According to DFT (PBEsol), CdGaCu (space group Pmmm) (-2.25% biaxial strain parallel to (001), zero out-of-plane strain) (remark: doubtful) has an energy difference ΔE with respect to the unstrained lattice of 18.71 meV per atom and a direction-averaged in-plane stress σip (positive for tension) of -6.314 GPa.
At the PET-OMat-S (machine-learned potential) level, ilmenite-type NiMnO3 (space group R-3) (+3% strain applied along the [1-100] axis) (remark: not the ground state) shows an energy difference ΔE with respect to the unstrained lattice of 6.421 meV per atom and a uniaxial stress (tension positive) of 7.003 GPa.
According to PET-OMAD-S (machine-learned potential), CsCu2Br3 (space group Cmcm) (-0.5% uniaxial strain along [010]) has an energy difference ΔE with respect to the unstrained lattice of 0.020 meV per atom and a uniaxial stress (tension positive) of -0.049 GPa.
According to PET-OMAD-S (machine-learned potential), Ga2InP3 (space group Cmc21) (ε = +2% along [100], all other strain components zero) has an energy difference ΔE with respect to the unstrained lattice of 3.330 meV per atom and a uniaxial stress (tension positive) of 2.410 GPa.
At the PET-OMat-S (machine-learned potential) level, zinc-blende ZnS (space group F-43m) (+0.8% uniaxial strain along [111]) shows an energy difference ΔE with respect to the unstrained lattice of 0.452 meV per atom and a uniaxial stress (tension positive) of 0.902 GPa.
At the r2SCAN meta-GGA level, ordered Sn0.25Ge0.75O2 (space group P2) (-2% strain applied along the [001] axis) shows an energy difference ΔE with respect to the unstrained lattice of 4.487 meV per atom and a uniaxial stress (tension positive) of -7.002 GPa.
At the DFT (PBEsol) level, ordered Ba0.5Sr0.5TiO3 (space group Pmm2) (-1% biaxial strain parallel to (100)) (remark: doubtful: the cell's symmetry or starting geometry may have kept it from a lower structure) shows an energy difference ΔE with respect to the unstrained lattice of 2.431 meV per atom and a direction-averaged in-plane stress σip (positive for tension) of -2.989 GPa.
At the PET-OMat-S (machine-learned potential) level, KCoO2 (space group Cmme) (+1% biaxial strain in the (110) plane) shows an energy difference ΔE with respect to the unstrained lattice of 1.305 meV per atom and a direction-averaged in-plane stress σip (positive for tension) of 1.359 GPa.
According to PET-OMat-S (machine-learned potential), ordered Hf0.5Ti0.5SiO4 (space group I-4m2) (+2.4% biaxial strain parallel to (001), zero out-of-plane strain) has an energy difference ΔE with respect to the unstrained lattice of 15.89 meV per atom and a direction-averaged in-plane stress σip (positive for tension) of 9.242 GPa.
According to r2SCAN meta-GGA, Sn2GeTe3 (space group P-3m1) (-1% uniaxial strain along [0001]) (remark: doubtful) has an energy difference ΔE with respect to the unstrained lattice of 0.515 meV per atom.
At the MACE-MPA-0 (machine-learned potential) level, an atomically thin sheet of WSSe (strained +3% along both in-plane axes) shows an energy difference ΔE with respect to the unstrained lattice of 22.73 meV per atom and a mean in-plane stress (σxx + σyy)/2 (negative in compression) of 3.772 N/m.
According to DFT (PBEsol), ordered In0.75Ga0.25N (space group P3m1) (+1% biaxial strain parallel to (0001)) has an energy difference ΔE with respect to the unstrained lattice of 2.198 meV per atom and a direction-averaged in-plane stress σip (positive for tension) of 2.561 GPa.
At the PBE+D3(BJ) level, hafnium pentatelluride (HfTe5) (space group Cmcm) (+2% biaxial strain parallel to (010), zero out-of-plane strain) shows an energy difference ΔE with respect to the unstrained lattice of 6.969 meV per atom and a direction-averaged in-plane stress σip (positive for tension) of 1.848 GPa.
At the DFT (PBE) level, ordered Sc0.5In0.25Al0.25N (space group C2/m) (ε = +2.4% along [100], all other strain components zero) shows an energy difference ΔE with respect to the unstrained lattice of 7.317 meV per atom and a uniaxial stress (tension positive) of 8.832 GPa.
At the MACE-MPA-0 (machine-learned potential) level, Pt2MoNb (space group Pm) (+2% biaxial strain parallel to (001), zero out-of-plane strain) shows an energy difference ΔE with respect to the unstrained lattice of 18.70 meV per atom and a direction-averaged in-plane stress σip (positive for tension) of 8.831 GPa.
According to r2SCAN meta-GGA, TiZr2Ba3O9 (space group P4/mmm) (+0.5% strain applied along the [110] axis) has an energy difference ΔE with respect to the unstrained lattice of 0.232 meV per atom and a uniaxial stress (tension positive) of 1.279 GPa.